Σ3 (112)[1-10] symmetric tilt grain boundary in diamond-cubic Ge; r²SCAN; nearest-neighbor Ge-Ge distance 2.40 Å